DFT results

hybrid DFT (HSE06) gives the (101) face of WGe₂ (tungsten digermanide) in I4/mmm, no. 139 (12.3 Å thick film) a work function of 4.92 eV.
PET-OMat-S (machine-learned potential) gives BaCuSb in P63/mmc a volume of 29.6 Å³/atom.
rev-vdW-DF2 predicts that Ag substituting for Au (6-fold site) in Au3Sb2 in P21/c (1 in 18) (remark: doubtful: it includes the strain energy of another functional's geometry) has a substitution energy of 0.57 eV.
r²SCAN+rVV10 gives a sheet of TiMoSe4 in C2/m (1 layer) a work function of 5.83 eV.
hybrid DFT (HSE06) gives Br_O (site 3 of 3) in MgSeO₄ (magnesium selenate) in Pnma, no. 62 (site fraction 1/32) a calculated widest gap near the Fermi level of 1.737 eV, a calculated gap between filled and empty levels of 1.737 eV, a net spin moment of the cell of 1 μB and a largest spin moment on one atom of 0.361 μB.
DFT (r2SCAN) gives neutral V_Y (site 1 of 2) in In₃Sc₂Y₃N₈ in C2/m, no. 12 (supercell size: 32 atoms) (remark: doubtful: the moment doesn't fit the electron count, so bands are partly filled on this k-mesh) a net spin moment of the cell of 2.876 μB and a largest spin moment on one atom of 0.496 μB.
r²SCAN+rVV10 gives O_S in SiSSe in P-1, no. 2 (site fraction 1/12) (remark: doubtful: it includes the strain energy of another functional's geometry) a substitution energy of -2.40 eV.
r²SCAN+D3(BJ)+SOC gives Sb₂AsS₂ in C2/m, no. 12 a calculated smallest direct gap of 0.540 eV.
DFT-PBEsol predicts that the (111) face of Co₆Ta₂B in Fm-3m, no. 225 (16.9 Å thick film) has a mean distance to the nearest neighbour of 2.048 Å, a distance between the film's outermost nuclei of 14.81 Å and a shortest distance between two atoms of 1.887 Å.
PET-MAD-S 1.6 (machine-learned potential) predicts that Hg₂Cd₃SeTe₄ in Cm, no. 8 has a volume of 34.1 Å³/atom.
DFT (LDA) predicts that Bi₃La₄Mg₄SbO₂ in Amm2, no. 38 has a density of states within about 0.4 eV of the Fermi level of 0.483 states/eV per atom.
DFT-PBEsol predicts that InGd in R-3m, no. 166 (remark: doubtful) has a density of states within about 0.4 eV of the Fermi level of 1.739 states/eV per atom.
hybrid DFT (HSE06) predicts that neutral V_As (site 6 of 6) in GaIn₆PAs₆ in Imm2, no. 44 (supercell size: 28 atoms) has a calculated widest gap near the Fermi level of 0.409 eV and a calculated gap between filled and empty levels of 0.000 eV.
rMS-RPBEl gives the (11-20) surface of SrAuAg in P-6m2 (4.7 Å film) a work function of 3.64 eV.
r²SCAN+D3(BJ) predicts that Bi_Se (next to 3 Zr) in TiZr₂Se₃Te₃ in Cm, no. 8 (site fraction 1/9) has a density of states within about 0.4 eV of the Fermi level of 0.313 states/eV per atom.
PET-OMAD-S (machine-learned potential) gives AlInHf₂ in P4/mmm, no. 123 a bulk modulus of 107 GPa.
rev-vdW-DF2 gives Ti3Ta in Imm2 a density of states within about 0.2 eV of the Fermi level of 1.291 states/eV per atom and a mean Fermi velocity of 2.778 10⁵ m/s.
DFT (r2SCAN) predicts that Ag₇PtPd in P-6, no. 174 has a density of 11.51 g/cm³, a mean distance to the nearest neighbour of 2.770 Å, a lattice constant a of 7.879 Å, a lattice constant c of 2.835 Å, a mean distance from Pd to its 11 nearest neighbours of 2.836 Å and a mean distance from Pt to its 11 nearest neighbours of 2.839 Å.
DFT (r2SCAN) gives Ba2AuTe2F2 in P-4m2 a lattice constant a of 4.629 Å and a lattice constant c of 8.732 Å.
r²SCAN+rVV10 predicts that Ga₂V₅Si in I4/mcm, no. 140 has a formation energy of -0.34 eV/atom.
DFT (r2SCAN) gives Ga₂Fe₃Nb in P-3m1, no. 164 (remark: doubtful) a volume of 13.6 Å³/atom.
evGW0@r²SCAN predicts that TeS in C2, no. 5 has a calculated band gap of 1.34 eV.
DFT-PBEsol gives Y_Zr in VZrB₄ in P6/mmm, no. 191 (site fraction 1/4) a density of states within about 0.4 eV of the Fermi level of 0.285 states/eV per atom.
EAM (force field) predicts that Al₂AgPtTi₂ in P-6m2, no. 187 has a bulk modulus of 97 GPa.